GGA-PBEsol run on RbScTl2I6 (space group R3), neutral Sc-on-Tl antisite (site 2 of 2), 30-atom cell, from the pure elements finished: defect formation energy = 0.12 eV
GGA-PBEsol run on Ca₄Au₅Si₃ (space group Cm), neutral C in an interstitial position, vs. pure elements, 36 atoms/cell finished: defect formation energy = 1.80 eV
MACE-MPA-0 (machine-learned potential) run on Ti₃Nb₃Si₄ (space group Amm2), neutral missing Si atom (site 3 of 3), vs. pure elements, 30 atoms/cell finished: defect formation energy = 3.03 eV
GGA-PBEsol run on ZnGa₃Al₁₂ (space group P4/mmm), neutral Al-on-Ga antisite (site 1 of 2), vs. pure elements, 32 atoms/cell finished: defect formation energy = -0.08 eV
DFT-LDA run on HgZn7SeTe7 (space group Pm), neutral Te vacancy (site 2 of 7), 32-atom cell, from the pure elements finished: defect formation energy = 3.17 eV
r2SCAN+D3(BJ)-ATM run on TiSn₄S₅Se₅, neutral missing Se atom (site 4 of 5) in a sheet, vs. pure elements, 30 atoms/cell finished: defect formation energy = 1.49 eV
DFT-LDA run on In₆N₅As (space group Cm), neutral As-on-N antisite (site 2 of 3), vs. pure elements, 36 atoms/cell (remark: doubtful: it includes the strain energy of another functional's geometry) finished: defect formation energy = 1.45 eV
DFT-LDA run on Ca₂PbI₆ (space group P3̄1m), neutral Pb-on-Ca antisite, vs. pure elements, 27 atoms/cell finished: defect formation energy = 3.25 eV
r2SCAN+rVV10 run on InGaAlSb₃ (space group Pm), neutral missing In atom (site 1 of 2), vs. pure elements, 48 atoms/cell (remark: doubtful) finished: defect formation energy = 2.02 eV
r2SCAN meta-GGA run on Ba2InGa3 (space group Fmmm), neutral In-on-Ga antisite (site 1 of 2), 24-atom cell, from the pure elements finished: defect formation energy = 0.06 eV
r2SCAN meta-GGA run on cubic CsCdCl₃ (space group Pm3̄m), neutral native Cs interstitial, vs. pure elements, 40 atoms/cell finished: defect formation energy = 0.58 eV
MACE-MPA-0+D3(BJ) (machine-learned potential) run on Nb₈As₃P₅ (space group Amm2), neutral missing P atom (site 1 of 4), vs. pure elements, 32 atoms/cell finished: defect formation energy = 4.06 eV
GGA-PBEsol run on Ti₃TaPt₂Al₆ (space group Imm2), neutral Ti-on-Al antisite (site 4 of 6), vs. pure elements, 24 atoms/cell finished: defect formation energy = 0.82 eV
SevenNet-0 (machine-learned potential) run on CoPtNi₃Al₃ (space group P4mm), neutral Ni-on-Co antisite, vs. pure elements, 32 atoms/cell finished: defect formation energy = -0.02 eV
DFT-LDA run on MgAgSn (space group F4̄3m), neutral Sn-on-Ag antisite, vs. pure elements, 24 atoms/cell (remark: doubtful: it includes the strain energy of another functional's geometry) finished: defect formation energy = 0.24 eV
r2SCAN meta-GGA run on Hf₄NbC₄ (space group I4/m), neutral Ne in an interstitial position, vs. pure elements, 36 atoms/cell finished: defect formation energy = 3.90 eV
optB88-vdW run on Ni₄AuIn (space group F4̄3m), neutral Ni-on-In antisite, vs. pure elements, 24 atoms/cell (remark: not the ground state; doubtful: it includes the strain energy of another functional's geometry) finished: defect formation energy = 0.44 eV
rev-vdW-DF2 run on Ba₃Ti₂O₆ (space group I4/mmm), neutral missing Ba atom (9-fold site), vs. pure elements, 44 atoms/cell (remark: doubtful: it includes the strain energy of another functional's geometry) finished: defect formation energy = 1.97 eV
r2SCAN+SOC run on Mg₃La₄ (space group Cmmm), neutral missing La atom (14-fold site), 28-atom supercell, Mg-rich conditions (remark: doubtful: it includes the strain energy of another functional's geometry) finished: defect formation energy = 1.29 eV
PET-OMAD-S (machine-learned potential) run on Ti₄Al₅ (space group I4/mmm), neutral Ti-on-Al antisite (next to 8 Al and 4 Ti), 27-atom supercell, Al-rich conditions finished: defect formation energy = 1.78 eV
r2SCAN meta-GGA run on HfZrO₄ (space group I4₁md), neutral missing Hf atom, vs. pure elements, 24 atoms/cell (remark: doubtful: the cell isn't fully relaxed) finished: defect formation energy = 17.02 eV
HSE06 hybrid DFT run on Ba₂Au₃Zn₄Al (space group P4̄m2), neutral missing Zn atom (site 2 of 3), vs. pure elements, 40 atoms/cell (remark: doubtful: it includes the strain energy of another functional's geometry) finished: defect formation energy = 0.63 eV
HSE06 hybrid DFT run on CaMgF₄ (space group C2/c), neutral missing Ca atom, vs. pure elements, 24 atoms/cell (remark: doubtful: it includes the strain energy of another functional's geometry) finished: defect formation energy = 14.96 eV
r2SCAN meta-GGA run on TaNb2SiC4 (space group P3m1), neutral Ta-on-Si antisite, 32-atom cell, from the pure elements finished: defect formation energy = -0.51 eV
PET-OMat-S (machine-learned potential) run on Zr₃PdNiCuAl₃ (space group P6̄), neutral Ni-on-Zr antisite, vs. pure elements, 27 atoms/cell finished: defect formation energy = 1.64 eV
r2SCAN meta-GGA run on Ag₂Ga₂STe₃ (space group C2), neutral missing Ga atom, vs. pure elements, 32 atoms/cell finished: defect formation energy = 2.96 eV
GGA-PBEsol run on Mg₂ScZn₉ (space group C2/m), neutral B in an interstitial position, vs. pure elements, 36 atoms/cell finished: defect formation energy = 2.23 eV
GGA-PBEsol run on Ta₄NbVN₆ (space group P6̄), neutral missing N atom, vs. pure elements, 36 atoms/cell finished: defect formation energy = 3.39 eV
HSE06 hybrid DFT run on ScRh₃B₄ (space group P6₃/m), neutral missing Rh atom, vs. pure elements, 32 atoms/cell (remark: doubtful: it includes the strain energy of another functional's geometry) finished: defect formation energy = 4.18 eV
DFT-LDA run on LaYGa₂Al₂ (space group P3̄m1), neutral native La interstitial, vs. pure elements, 24 atoms/cell (remark: doubtful: it includes the strain energy of another functional's geometry) finished: defect formation energy = 1.28 eV
PET-MAD-S 1.6 (machine-learned potential) run on MgRh₃B (space group Pm3̄m), neutral missing B atom, vs. pure elements, 35 atoms/cell finished: defect formation energy = 0.84 eV
PET-OMat-S (machine-learned potential) run on Ni₉ZnSi₂ (space group P4/mmm), neutral Ni-on-Si antisite, vs. pure elements, 48 atoms/cell finished: defect formation energy = 2.14 eV